Simulation summary

PET-OMAD-S (machine-learned potential) predicts that ordered W₀.₁₂₅Mo₀.₈₇₅N in P3m1, #156 (-4.5% biaxial strain in (0001), no Poisson relaxation) has a ΔE vs. the undeformed cell of 101.8 meV atom⁻¹ and a mean in-plane stress (negative in compression) of -40.81 GPa.

GGA-PBE predicts that MgO₂Sn in Pmm2, #25 has a calculated density of 3.733 g cm⁻³, an average nearest-neighbour interatomic distance of 2.062 Å, a unit cell dimension a of 5.549 Å, a lattice parameter b of 5.555 Å and a cell parameter along the c axis of 10.10 Å.

PET-OMat-S (machine-learned potential) predicts that BCoFe in Cm, #8 (-1.6% uniaxial strain parallel to [010]) has a ΔE vs. the undeformed cell of 2.220 meV atom⁻¹ and a uniaxial normal stress (compression negative) of -5.047 GPa.

GGA-PBE gives AlHf₃N in Cmcm, #63 a longest N bond length in the first coordination shell of 2.274 Å.